Simulation summary

- monoclinic ZrO2, Y(Zr)–Y(Zr) complex, in its lowest form at each charge: r²SCAN (remark: not checked against measurements) lowest principal value of the elastic dipole (positive if it expands the crystal) (charge 0) 6.6 eV, middle principal value of the elastic dipole (positive if it expands the crystal) (charge 0) 17.7 eV, highest principal value of the elastic dipole (positive if it expands the crystal) (charge 0) 23.6 eV
- amorphous gallium-zinc oxide (5:1 Ga:Zn), Ga atom (with a share of the trapped electrons; neighbours O at 1.87, 1.98 and 2.02 Å; nearest metal Ga at 2.55 Å; 1.49 Å from the defect) at an O vacancy (charge 0; the missing O was bonded to 3 Ga; nearest metals Ga at 1.5 Å, Ga at 1.7 Å, Ga at 2.9 Å, Ga at 3.0 Å and Zn at 3.5 Å): r²SCAN (remark: such values missed their lab check; a learned potential made the glass) quadrupole coupling C_Q of ⁷¹Ga -24.2 MHz, field-gradient asymmetry η 0.67
- first transition state in the aqueous cleavage of the Sn-O bond of Sn(OH)3-OSn(OH)3 (a cluster model of SnO2) by acetic acid, 3 further explicit waters, etchant at 1 mol/L, a path on which the metal first binds the new group; at this point: Sn-O forms: B3LYP-D4/C-PCM magnitude of the imaginary frequency 64 cm-1, angle between the forming bond and the bond to the leaving group 66 degrees
- a-InGaZnO (In:Ga:Zn = 2:1:3), O atom (bonded to 2 In and 2 Zn; 2.97 Å from the defect) at an O vacancy (charge 0; the missing O was bonded to 1 In, 1 Ga and 1 Zn; nearest metals Ga at 1.7 Å, Zn at 1.7 Å, In at 2.2 Å, In at 3.0 Å and Zn at 3.3 Å): r²SCAN (remark: not checked against measurements; a learned potential made the glass; with the core hole its sign may differ) initial-state O 1s binding-energy shift (relative to its element's mean in the defect-free film) 0.24 eV, initial-state O 1s binding-energy shift (relative to the same atom without the defect) 0.08 eV
- amorphous indium-zinc oxide (1:3 In:Zn), O atom (bonded to 1 In and 3 Zn; 3.39 Å from the defect) at an O vacancy holding one H (charge -1; as H on metal; the missing O was bonded to 1 In and 3 Zn; nearest metals Zn at 1.9 Å, Zn at 2.0 Å, Zn at 2.1 Å, In at 2.2 Å and Zn at 3.1 Å): r²SCAN (remark: such values missed their lab check; a learned potential made the glass; it may ionize in a larger cell; metals trap two of the electrons, and in HSE06 such forms are almost never as stable as charge +1; the sign means little, as η is near 1) quadrupole coupling C_Q of ¹⁷O -2.03 MHz, field-gradient asymmetry η 0.92
- clean InSb(110), neutral N atom on Sb's site, 1.80 nm² cell: RPBE//r2SCAN+rVV10 (remark: r2SCAN+rVV10 missed its lab check) segregation energy from the sixth atomic layer to the top atomic layer (negative if favourable) -0.12 eV, segregation energy from the sixth atomic layer to the second atomic layer (negative if favourable) -0.29 eV, segregation energy from the sixth atomic layer to the third atomic layer (negative if favourable) 0.11 eV, segregation energy from the sixth atomic layer to the fourth atomic layer (negative if favourable) -0.06 eV
- AlH3(N(CH3)3) adsorbed on Ir(111) precovered with 1.9 hfac per nm², 1.61 nm² cell, hfac: hexafluoroacetylacetonate: rev-vdW-DF2 (remark: this method missed its lab check on clean surfaces; it may split as it lands) adsorption energy (negative if bound) -4.89 eV
- hydrogen interstitial defect in a-In-Sn-O, In/Sn = 5/1, mean over samples: HISS (remark: a learned potential made the glass; the activation energy is too high, to judge by measurements on In-Ga-Zn oxides) long-range migration barrier from the deepest site (charge +1) 1.56 eV
- single O adatom on the Rh(110) surface: RPBE (remark: the same calculation in r2SCAN+rVV10 missed its lab check on barriers) hopping diffusion barrier in the easiest direction 0.734 eV, hopping diffusion barrier in the second easiest direction 0.764 eV
- H stripping from SiHN(C(CH3)(NCH(CH3)2))(CH(CH3)2)* to SiN(C(CH3)(NCH(CH3)2))(CH(CH3)2)* + H* on NiSi(010) with Ni/Si termination (axes b < a < c): harmonic transition-state theory on r2SCAN+rVV10//rev-vdW-DF2 (remark: the same calculation in rev-vdW-DF2 missed its lab check on barriers; the surface itself rearranges) log10 of the backward rate constant in s⁻¹ (300 °C, per site at unit coverages) 2.8
- cubic BAs (F-43m), Pb on B's site: DD-RSH-CAM (remark: this charge state isn't settled) distance from the Pb atom to its nearest neighbour, As (charge 0) 2.46 Å, displacement of the Pb atom from the lattice site (charge 0) 0.09 Å
- elementary step Mo(CO)6* → Mo(CO)5* + CO* on Mo(321) at an O precoverage of 10.8 nm⁻², 1.67 nm² cell: r2SCAN+rVV10//rev-vdW-DF2 (remark: the same calculation in rev-vdW-DF2 missed its lab check on clean surfaces' barriers; an adsorbed state may be short-lived; the layer rearranges into a higher form than its reference, and a lower one may exist) activation barrier from the adsorbed reactant 0.02 eV
- TiSi2 (Fddd), randomly placed Ag atoms on Ti sites, 6.2 per 100 lattice sites, or 19% of the Ti sites: GGA-PBEsol root-mean-square displacement of the atoms from their lattice sites 0.11 Å, largest principal strain against the perfect crystal at equal volume (in any cell, uncertain by up to 2 points) 1.1 %
- an O vacancy near the interface of HfO2 on Ge(001), 0.2 Å into the amorphous HfO2 from interface 2, the lower (001) face of Ge against HfO2, at a site bonded to 2 Ge + 1 Hf: HISS (remark: one site in one model; includes a wider rearrangement of the stack; the same calculation in HSE06 missed its lab check) effective correlation energy U (charge -1) -0.83 eV
- pristine Si(001)(2×1), band of the antisymmetric Ge-H stretch of GeH2 bonded to two Ge (mixed with the antisymmetric Ge-H stretch of GeH2 bonded to Ge; one mode per cell) at the reacting site after the step Ge2H6(g) → Ge2H5* + H* (at the two atoms of one dimer (bare Si and bare Ge)), 2.4 nm² cell: r2SCAN+rVV10 (remark: the product may have lower forms) harmonic wavenumber 2142 cm-1, anharmonic wavenumber (Morse estimate) 2063 cm-1, harmonic wavenumber with D in place of H 1527 cm-1
- amorphous InGaZnO4 (cooled at 270 K/ps), O atom (bonded to 1 In, 1 Ga and 2 Zn; 2.62 Å from the defect) at an O vacancy with one H 4.0 Å away (charge +1; as H on metal; the missing O was bonded to 1 In and 2 Zn; the metals nearest to the vacant site are Zn at 1.8 Å, In at 2.2 Å, Zn at 2.3 Å, In at 2.8 Å and Ga at 3.1 Å): LAK on r2SCAN geometries (remark: such values missed their lab check; a learned potential made the glass; includes a lasting rearrangement of the glass; the sign means little, as η is near 1) quadrupole coupling C_Q of ¹⁷O -3.10 MHz